First-principles data

- trigonal Cd1 Hg1 S3 Zn1 in P3m1, No. 156: Stillinger-Weber (force field) G_H 32.72 GPa, VRH-averaged elastic modulus E 85.97 GPa, C11 127.5 GPa, C12 53.30 GPa, C13 50.86 GPa, C33 127.7 GPa
- Be3MgS2Te2 in R3m: MACE-MPA-0 (machine-learned potential) (remark: without LO-TO splitting) ω_max(Γ) 529 1/cm
- BaReO3 in P63mc: MACE-MPA-0 (machine-learned potential) (remark: doubtful: it relaxed to a cell whose proportions differ from the given one's by over 8%) C44 3.42 GPa, Voigt-Reuss-Hill Poisson ratio ν_VRH 0.367
- orthorhombic Eu1 Si1 Zn1 in Immm, No. 71, under biaxial strain of -0.8% in the (100) plane: DFT-PBEsol density of states within about 0.2 eV of the Fermi energy 1.680 states/eV per atom, spin polarization P close to the Fermi level 89.15 %, maximum site-projected spin moment 6.495 Bohr magnetons
- In3GaSe4 in P3m1, -2% biaxial strain in the (0001) plane: PET-OMAD-S+D3(BJ) (machine-learned potential) volume 26 Å^3/atom
- orthorhombic Nb1 O4 W1 in Cmmm, No. 65, under biaxial strain of +1.6% in the (001) plane: DFT-PBE computed VBM–CBM gap 0.0 eV
- GaAl2AsSb2 in P3m1: DFT-HSE06 computed smallest valence-to-conduction band gap at the same k-point 0.723 eV
- orthorhombic Cu1 F4 Mn1 in Cmmm, No. 65: DFT-PBEsol net magnetization 0.7 Bohr magnetons per atom
- IrAg in Cmmm: LAK (remark: doubtful: it includes the strain energy of another functional's geometry) E_form 0.5 eV per atom
- 15R-ZnS in R3m, No. 160: DFT (LDA) computed VBM–CBM gap 2.2 eV [measured: ZnS (phase not stated): band gap = 3.68 eV (300 K, direct)]
- RuCo3Si4 in R3, -4.5% uniaxial strain along [1-100]: WC (remark: doubtful: differences from other cells or methods may come from unequal k-meshes, smearings or other settings) net magnetization 0.1 Bohr magnetons per atom
- orthorhombic Al1 Ga2 In1 Sb4 in Pmm2, No. 25, under 2 GPa pressure: PET-OMat-S (machine-learned potential) volume 30 Å^3/atom
- trigonal Te in P3121, +2% biaxial strain in the (0001) plane: PBE+D3+SOC frequency of the lowest Γ-point optical mode (negative values denote imaginary frequencies) 73.31 1/cm
- orthorhombic B2 Cr1 Fe1 in Pmc2_1, No. 26: RPBE density of states within about 0.2 eV of the Fermi energy 0.756 states/eV per atom, spin polarization P close to the Fermi level 1.28 %, maximum site-projected spin moment 1.657 Bohr magnetons
- tetragonal Ge1 Hf1 O8 Ti1 Zr1 in I-4, No. 82, under biaxial strain of +3% in the (001) plane: DFT-HSE06 computed smallest valence-to-conduction band gap at the same k-point 4.721 eV
- trigonal In2 P1 Sb1 in P3m1, No. 156: PBE+SOC density of states within about 0.2 eV of the Fermi energy 0.046 states/eV per atom
- monoclinic Ge1 Ir1 Ni1 Si1 in Pm, No. 6: DFT-PBE density of states within about 0.2 eV of the Fermi energy 0.177 states/eV per atom
- cubic Ca1 O6 Sn2 Sr1 in Fm-3m, No. 225, under 5 GPa pressure: DFT-PBEsol electron effective mass 0.23 m_0
- rhombohedral BiFeO3 in R3c, at 2.5 GPa: DFT-PBEsol computed VBM–CBM gap 1.1 eV
- Pt3NiSi4 in Pm: DFT-PBE E_form -0.6 eV per atom
- orthorhombic Ta1 Ti1 in Cmmm, No. 65, under biaxial strain of +3% in the (001) plane: SevenNet-0 (machine-learned potential) frequency of the lowest Γ-point optical mode (negative values denote imaginary frequencies) 63.19 1/cm
- orthorhombic Fe1 Mn1 Ni9 Pt1 in Amm2, No. 38: DFT-PBEsol density of states within about 0.4 eV of the Fermi energy 1.169 states/eV per atom, spin polarization P close to the Fermi level -33.90 %, maximum site-projected spin moment 3.194 Bohr magnetons
- trigonal Ge3 Si5 in P3m1, No. 156: GFN1-xTB (tight binding) volume 23 Å^3/atom
- Ge2Sc2O5 in P-3m1: r2SCAN+rVV10 (remark: doubtful) hole effective mass (harmonic mean over directions) 1.103 m_0